PBEsol (partly with r²SCAN force constants) + Boltzmann transport (3- and 4-phonon and isotope scattering) gives wurtzite GaN (P63mc) (300 K, relaxation-time approximation) a cut-off frequency below which phonon modes account for 10% of the lattice heat conduction of 1.0 THz, a cut-off frequency below which phonon modes account for 50% of the lattice heat conduction of 3.3 THz and a cut-off frequency below which phonon modes account for 90% of the lattice heat conduction of 6.5 THz.
transition-state theory on RPBE with r²SCAN+rVV10's prefactor gives a single copper adatom on W(110) whose surface layer is a quarter Ir (remark: not checked against measurements; the added element's arrangement is assumed) a site-to-site jump frequency per path along the easiest direction at 25 °C of 2.1e+07 s⁻¹, a site-to-site jump frequency per path along the easiest direction at 100 °C of 2e+08 s⁻¹, a site-to-site jump frequency per path along the easiest direction at 250 °C of 2.7e+09 s⁻¹ and a site-to-site jump frequency per path along the easiest direction at 400 °C of 1.2e+10 s⁻¹.